Simulation summary

transition-state theory on r²SCAN+rVV10 predicts that the reaction [C2H5O]* + HfCp(NMe2)3 → NMe2* + [C2H5O]Hf(C5H5)(NMe2)2 (HfCp(NMe2)3 = (cyclopentadienyl)tris(dimethylamido)hafnium) at a full inhibitor layer of ethanol (bound by EtOH → C2H5O* + ½ H2; 6.7 per nm²), less one molecule per cell, on bare tungsten(110) (1.48 nm² surface unit cell, gas-phase pressure of 10 Pa) (remark: not checked against measurements; a structure isn't fully relaxed; from a constrained structure, not a true saddle; the final products' energy is unknown; the reference layer relaxed to a lower form; with estimated vibrations) has a log10 of the net rate per site in s⁻¹, ignoring competing reactions (150 °C) of -43.5, a log10 of the net rate per site in s⁻¹, ignoring competing reactions (250 °C) of -36.6 and a log10 of the net rate per site in s⁻¹, ignoring competing reactions (350 °C) of -31.8. LAK on r²SCAN geometries gives an O atom (bonded to 2 In and 1 Ga; 3.96 Å from the defect) at an O vacancy holding one H (charge -1; as H on metal; the missing O was bonded to 2 Ga and 1 Zn; nearest metals Ga at 1.9 Å, Zn at 2.1 Å, Ga at 2.7 Å, Ga at 3.1 Å and Zn at 3.4 Å) in non-crystalline InGaZnO4 (remark: such values missed their lab check; a learned potential made the glass; it may ionize in a larger cell; metals trap two of the electrons, and in HSE06 such forms are almost never as stable as charge +1) a quadrupole coupling C_Q of ¹⁷O of 3.69 MHz. r²SCAN+rVV10 gives Al0.67Sc0.33N (wurtzite), Ga content 16.7% of cation sites ((0001) film, -1% epitaxial strain, one Al24Sc16Ga8N48 SQS supercell, single-domain state) (remark: not checked against measurements) an elastic constant C11 of 315 GPa, an elastic constant C12 of 157 GPa, an elastic constant C13 of 134 GPa, an elastic constant C33 of 243 GPa and an elastic constant C44 of 89 GPa. transition-state theory on rev-vdW-DF2//r²SCAN+rVV10 predicts that the reaction O-H* + PCl3 → O-PCl2* + HCl on a-Si2N2O (NH2: 1.7 nm⁻², OH: 3.4 nm⁻², NH: 3.4 nm⁻²) (1.18 nm² surface unit cell, gas-phase pressure of 10 Pa) (remark: this method missed its lab check on sticking probabilities; its edge-sharing tetrahedra may be unusually reactive; one patch of a glass that a learned potential made; the slab has a lower form; with estimated vibrations) has a log10 of the rate constant of the reaction from the adsorbed state in s⁻¹ (250 °C) of 2.0. optB88-vdW//r²SCAN+rVV10 gives the reaction O-[C3H9Si]* + HfCl4 → O-HfCl3* + [C3H9Si]Cl at a full inhibitor layer of (dimethylamino)trimethylsilane (bound by SiMe3(NMe2) + H* → SiC3H9* + C2H7N; 3.9 per nm²) on amorphous Ta2O5 surface bearing 4.7 OH groups per nm² (slab cell with a surface area of 1.27 nm²) (remark: not checked against measurements; one patch of a glass that a learned potential made; the slab has a lower form) a reaction energy (from the separated reactants to the adsorbed products) of 0.73 eV and a reaction energy (from the separated reactants to the separated products) of 0.14 eV. LC-ωPBE-D3(BJ)/SMD//B3LYP-D4 gives In–Sb bond cleavage in InCl2(H2O)-SbH2 (a cluster model of InSb) by HBr in aqueous solution (pathway with the new ligand coordinating to the metal first, 3 additional explicit waters, preformed etchant complex at 1 mol/L) (remark: this method missed its lab check; the change with temperature is unreliable; the metal has fewer neighbors than in many solids, so may react far more easily than its film; the metal may hold too few waters; ωB97M-V's barriers on metals are below measured ones) a log10 of the Eyring rate per bond in s⁻¹ (80 °C, 1 mol/L of preassociated etchant) of 3.1. HSE06 (partly with r²SCAN force constants) + T-matrix and Boltzmann transport gives Sn on Al's site in AlSb (space group F-43m) (charge +1, no free-carrier scattering) (remark: the same calculation in r2SCAN missed its lab check on dopants that give free carriers; the defect's scattering is probably a little low) a lattice thermal conductivity at 300 K (1e17 defects/cm³) of 68.5 W/(m K), a lattice thermal conductivity at 300 K (1e18 defects/cm³) of 67.4 W/(m K), a lattice thermal conductivity at 300 K (1e19 defects/cm³) of 59.0 W/(m K), a lattice thermal conductivity at 300 K (1e20 defects/cm³) of 33.5 W/(m K) and a lattice thermal conductivity at 300 K (1e21 defects/cm³) of 12.5 W/(m K). r²SCAN gives monoclinic (P21/c) ZrO2 with Al on 6.25% of the cation sites and compensating vacancies on 1.56% of the O sites (clamped to the polar phase's (001) plane at 0% biaxial strain, in its own lowest orientation, one quasi-random Zr30Al2O63 cell) (remark: not checked against measurements) a shortest edge of the pseudocubic cell of 5.054 Å, a middle edge of the pseudocubic cell of 5.276 Å and a longest edge of the pseudocubic cell of 5.308 Å. transition-state theory on optB88-vdW//r²SCAN+rVV10 (no better than guessing on published processes) gives the initial uptake of tetrakis(dimethylamido)hafnium after the inhibitor chlorotrimethylsilane (100 Pa; a layer with a one-molecule gap in each cell wherever it stays) on bare W(110) as against amorphous HfO2 with 6.7 × 10¹⁴ OH/cm² (under 10 Pa of precursor) (remark: r2SCAN+rVV10 missed its lab check on sticking probabilities; first steps on ideal surfaces, not a film's selectivity; one patch of a glass that a learned potential made; this approach missed its lab check on selectivity; uptake on HfO2 is rough; uptake on W(110) may be too high) a log10 of the uptake rate on W(110) over that on HfO2 (150 °C) of 0.0 and a log10 of the uptake rate on W(110) over that on HfO2 (250 °C) of 0.1. r²SCAN+rVV10 predicts that one Al atom on free-standing pristine monolayer GaS (remark: not checked against measurements) has a barrier to pass through the sheet from where it lands of 1.22 eV. binary-encounter-Bethe (BEB) theory on Hartree-Fock orbitals with an ωB97M-V threshold predicts that gaseous Si(OH)2 (name: dihydroxosilicon) (remark: not checked against measurements) has a total electron-impact ionization cross section at 70 eV of 6.32 Å², a total electron-impact ionization cross section at 100 eV of 6.28 Å², a total electron-impact ionization cross section at 200 eV of 5.15 Å², a total electron-impact ionization cross section at 500 eV of 3.12 Å² and a total electron-impact ionization cross section at 1000 eV of 1.91 Å². r²SCAN + a Boltzmann size-effect model predicts that NaTl-type LiZn (single-crystalline, (001) top surface, in-plane current with I ⟂ [110], specularity parameter p = 0 at all surfaces) (remark: not checked against measurements; its bulk resistivity comes from a calculation that missed its lab check) has a thin-film resistivity at 295 K (5 nm thick) of 15.8 μΩ cm, a thin-film resistivity at 295 K (10 nm thick) of 11.7 μΩ cm and a thin-film resistivity at 295 K (20 nm thick) of 9.40 μΩ cm.